According to PET-OMat-S (machine-learned potential), LiMgCu₁₂Al₂ (Imm2, no. 44) (+0.8% (010) biaxial strain) has a V/N of 12.6 Å^3/atom.

According to optB86b-vdW, ordered Hf₀.₅Zr₁.₅PbAs (P3m1, no. 156) has a V/N of 22.6 Å^3/atom.